Formula  Symmetry  System  Method  Remark  Result
Ca2PtNiGe2  P-4m2  -  hybrid DFT (HSE06)  -  D(E) averaged from about 0.2 eV below to about 0.2 eV above EF 0.482 states/eV per atom
AcScTeO6  P312  -  DFT (r2SCAN)  -  volume 14.8 Å³ per atom
CdY2ScC  P4/mmm  -  hybrid DFT (HSE06)  without LO-TO splitting  highest Γ-point phonon frequency 448 1/cm
AlGa5N6  R3  -  DFT (PBEsol)  -  polycrystalline transverse sound velocity 4.397 km/s; θD from the mean sound velocity 650.1 K
ordered Ga0.8Al0.2As  R3m  in the unit cell of Ga4AlP5  DFT (r2SCAN)  -  average distance from each atom to its closest neighbor 2.362 Å; mean As-site bond distance (CN = 4) 2.363 Å
wurtzite cadmium(II) selenide  -  (10-10)-plane biaxial strain: +2%, cell clamped out of plane  DFT (r2SCAN)  -  strain-induced change in total energy 7.071 meV per atom; mean in-plane stress (negative in compression) 2.126 GPa
MgCdMn4Te6  P3m1  -  DFT (r2SCAN)  not the ground state  net magnetic moment μ 1.67 μB/atom
HfNiGe  Pnma  -  DFT (r2SCAN)  -  volume 15.1 Å³ per atom
NaLi3ZrSe4  P-43m  -  DFT (r2SCAN)  -  static k value 6.0
VB  Pnma  on the lattice of MnB  hybrid DFT (HSE06)  without LO-TO splitting  highest Γ-point phonon frequency 781 1/cm
AgIn  Cmcm  -  PET-OMAD-S (machine-learned potential)  -  volume 20.3 Å³ per atom
Ca2YZn3  P4/mmm  -  hybrid DFT (HSE06)  doubtful: it includes the strain energy of another functional's geometry  heat of formation -0.25 eV atom⁻¹